DFT results

Within r²SCAN, Ga4InAs3NSb (Cm, #8) is found to have a volume per atom of 22.1 Å^3/atom. Within PET-OMat-S (machine-learned potential), SnRu2Zr (Fm-3m, #225) is found to have a volume per atom of 16.9 Å^3/atom.